{"formula": "non-crystalline In–Ga–Zn oxide with [In]:[Ga]:[Zn] = 5:1:3", "case": "In atom (bonded to 5 O; 2.69 Å from the defect) at an O vacancy (charge +2; the missing O was bonded to 3 In and 1 Zn; nearest metals In at 2.3 Å, In at 2.7 Å, Zn at 2.7 Å, In at 2.8 Å and In at 3.4 Å)", "xc": "DFT (r2SCAN)", "remark": "not checked against measurements; a learned potential made the glass; includes a lasting rearrangement of the glass; without the cell's charged background, about 0.2 eV higher per unit of positive charge; with the core hole its sign may differ", "initial-state In 1s binding-energy shift (relative to its element's mean in the defect-free film) [eV]": 0.30, "initial-state In 1s binding-energy shift (relative to the same atom without the defect) [eV]": 0.19}